First-principles data

- a-SiO$_{2}$ (4.1 OH/nm²), band of the C-H stretch of CH bonded to two C (5 modes per cell) at the reacting site after the step O-H* + SiPh(OMe)3 → O-SiPh(OMe)2* + MeOH, 1.5 nm² cell: DFT (PBEsol) (remark: not checked against measurements; one small patch, and a learned potential made the glass; the product may have lower forms) integrated IR absorption intensity per cell, polarised along the surface normal 0.7 km/mol
- Co (Fm$\bar{3}$m, No. 225), atomic fluorine adsorbed on the (111) surface, unreconstructed, with the B step (close-packed, with a triangular microfacet), on the vicinal (332) surface with terraces 11.3 Å wide, one F per 7.3 Å of step, with F in the terrace's middle, in an fcc hollow, bonded to 3 Co of the terrace: RPBE on rescaled PBEsol geometries (remark: not checked against measurements) E − E(most stable terrace site) 0.06 eV
- bare Rh(111), ordered monolayer of the carboxylic acid C12H24O2 (R-COOH → RCOO* + ½ H2, R = undecyl), 4.02 molecules per nm², 1 per cell: optB88-vdW on rev-vdW-DF2 geometries (remark: not checked against measurements; noisy by about 0.05 eV) substrate work function before coating 5.46 eV
- 4H-SiC (P63mc), C on Si's site next to O on C's site, 4H polytype, charge +1, spin 1/2, on the hexagonal site of C and the quasi-cubic site of Si, about Cs symmetry, nucleus: O with 3 Si at 1.83 Å, part of the defect, 2.79 Å from the atom with the most spin: r2SCAN on HSE06 geometries ¹⁷O quadrupole coupling constant 6.59 MHz, local spin population from Voronoi analysis 0.018 electrons
- interstitial O near the interface of amorphous HfO2 on amorphous Al2O3, 3.2 Å into the amorphous HfO2 from interface 2, bonded to 1 Al + 1 Hf + 1 O at charge +2, bonded to 1 Al + 2 Hf at charge -2: HSE06 hybrid DFT (remark: one site in one model; its depth differs with its charge) integrated spin density in charge state +2 0.00 μB, distance from the O atom to its nearest bonded neighbour, O, charge state +2 1.409 Å, IAO atomic charge of O for the defect in charge state +2 -0.43 e
- cassiterite (SnO$_{2}$), Re replacing Sn, net spin 0 μB at charge +3 and 1 μB at charge +2: DD-r2SCAN (remark: such values missed their lab check) emission linewidth at 0 K for electron capture by the +3 charge state 0.51 eV
- single Co adatom on β-Si3N4(10-10) with 4.5 NH2 and 4.5 NH per nm², unreacted with the surface: HSE06+D3(BJ)//r2SCAN+rVV10 (remark: the same calculation in r2SCAN+rVV10 missed its lab check; may include a change of the surface itself) E$_{b}$ = E$_{slab}$ + E$_{atom}$ − E$_{slab}$+atom 1.07 eV
- amorphous indium-zinc oxide (1:1 In:Zn), O atom (bonded to 3 In and 1 Zn at 2.10 to 2.24 Å), defect-free, quenched sample 6: LAK on r2SCAN geometries (remark: such values missed their lab check; a learned potential made the glass) nuclear quadrupole coupling constant C_Q of ¹⁷O 2.50 MHz